DFT results

A neutral Br-on-Pb antisite in BaPbHgO2Br2 (space group Cm) (28-atom cell, from the pure elements) was studied in r2SCAN+rVV10, where its defect formation enthalpy ΔHf equals 4.08 eV.
Within r2SCAN+rVV10, neutral interstitial H (H_i) in Hf2ZrInC (hafnium zirconium indium carbide) (space group P4/mmm) (30-atom cell, from the pure elements) is found to have a defect formation enthalpy ΔHf of -0.18 eV.
A neutral S monovacancy (VS) (site 2 of 3) in ordered InTe0.25S0.75 (space group Pm) (32-atom cell, from the pure elements) was studied in GGA-PBEsol, where its defect formation enthalpy ΔHf equals 2.19 eV.
Within GAM, a neutral Ca antisite on the Au site (CaAu) (3-fold site) in Ca2Au3Sn2 intermetallic (space group C2/m) (42-atom cell, from the pure elements) (remark: doubtful: it includes the strain energy of another functional's geometry) is found to have a defect formation enthalpy ΔHf of 1.51 eV.
A neutral Fe monovacancy (VFe) in A-site-ordered perovskite YFe4Cu3O12 (40-atom cell, from the pure elements) was studied in r²SCAN (remark: doubtful), where its defect formation enthalpy ΔHf equals 4.84 eV.
Within MACE-MPA-0 (machine-learned potential), a neutral Rb vacancy (17-fold site) in Rb2ZnAsH (space group P21/m) (30-atom cell, from the pure elements) is found to have a defect formation enthalpy ΔHf of 1.00 eV.
Within HSE, a neutral Sc antisite on the Au site (ScAu) (4-fold site) in SrMg2ScAu4 intermetallic (space group R-3m) (32-atom cell, from the pure elements) (remark: doubtful: it includes the strain energy of another functional's geometry) is found to have a defect formation enthalpy ΔHf of 2.06 eV.
Within r²SCAN, a neutral Cu antisite on the Sr site (CuSr) in SrCuBiS3 (strontium copper bismuth sulfide) (space group Cmcm) (36-atom cell, from the pure elements) is found to have a defect formation enthalpy ΔHf of 5.78 eV.
Within PBEsol+D3(BJ), a neutral Ba vacancy in Ba2CaMg3 (space group P4/mmm) (24-atom cell, from the pure elements) (remark: doubtful: it includes the strain energy of another functional's geometry) is found to have a defect formation enthalpy ΔHf of 2.00 eV.
Within HSE, a neutral Pt monovacancy (VPt) (next to 2 Ni, 8 Pt and 2 Zn) in Pt6NiZn2 intermetallic (space group Fmmm) (27-atom cell, from the pure elements) (remark: doubtful: it includes the strain energy of another functional's geometry) is found to have a defect formation enthalpy ΔHf of -0.67 eV.
A neutral Ag monovacancy (VAg) in Ca2YAgSe4 (calcium yttrium silver selenide) (space group P2/m) (32-atom cell, from the pure elements) was studied in MACE-MPA-0 (machine-learned potential), where its defect formation enthalpy ΔHf equals 0.02 eV.
A neutral Se self-interstitial (Se_i) in La3Se2S (space group P-3m1) (24-atom cell, from the pure elements) was studied in MACE-MPA-0 (machine-learned potential), where its defect formation enthalpy ΔHf equals 0.82 eV.
A neutral Bi antisite on the As site (BiAs) in Pd5BiAs (palladium bismuth arsenide) (space group P4/mmm) (28-atom cell, from the pure elements) was studied in LDA, where its defect formation enthalpy ΔHf equals 1.57 eV.
Within PET-OMat-S (machine-learned potential), a neutral Ni antisite on the Pt site (NiPt) in WPtNi2 intermetallic (space group I-4m2) (36-atom cell, from the pure elements) is found to have a defect formation enthalpy ΔHf of 0.57 eV.
Within GGA-PBEsol, a neutral Ge antisite on the Ga site (GeGa) in Mn4GaGe3 (manganese gallium germanide) (space group R3) (32-atom cell, from the pure elements) is found to have a defect formation enthalpy ΔHf of -0.19 eV.
A neutral Sn antisite on the Ag site (SnAg) in Ag3SnSe3 (silver tin selenide) (space group R-3) (28-atom cell, from the pure elements) was studied in vdW-DF (remark: doubtful: it includes the strain energy of another functional's geometry), where its defect formation enthalpy ΔHf equals -0.08 eV.